First-principles data

| Compound | System | Theory | Remark | Result |
|---|---|---|---|---|
| nitrided SiO₂/4H-SiC (polar faces) | Si atom (bonded to 3 O at 1.61 to 1.63 Å and 1 Si at 2.36 Å; 1.4 Å from the defect's centre; 3.5 Å into the amorphous SiO2 from the interface at the C face (000-1) of 4H-SiC) at an O vacancy (charge 0; 3.4 Å into the amorphous SiO2 from the interface at the C face (000-1) of 4H-SiC) in a stack | HSE06 ΔSCF | atoms' shifts narrowly missed their lab check; one small model of the interface; the frozen core made Si's shifts 12% too large in test molecules | core-level Si 2p binding-energy shift (relative to the same atom without the defect) -0.53 eV |
| SiO₂/Si(110) interface | Si atom (bonded to 2 O at 1.61 to 1.62 Å and 2 Si at 2.30 to 2.33 Å; bonded to the added O; 1.1 Å into the Si from the interface) at interstitial O (charge 0; 0.7 Å into the Si from the interface) in a stack | PBEsol ΔSCF on HSE06 geometries | atoms' shifts narrowly missed their lab check; one small model of the interface; the frozen core made Si's shifts 12% too large in test molecules | core-level Si 2p binding-energy shift (relative to the same atom without the defect) 0.42 eV; initial-state part of the Si 2p shift (relative to the same atom without the defect) 0.07 eV; final-state (screening) part of the Si 2p shift (relative to the same atom without the defect) 0.35 eV |